We ran r²SCAN on NaCuO (I4/mmm) and found that its r2SCAN high-frequency relative permittivity is 4.35.
When CsRh₃PtGe₃ (cesium rhodium platinum germanide) (Cmme) is calculated with r²SCAN, the volumetric mass density is 8.29 g/cm³, the cohesive energy Ec is 4.76 eV per atom and the total DOS at the Fermi energy is 0.325 per eV per atom.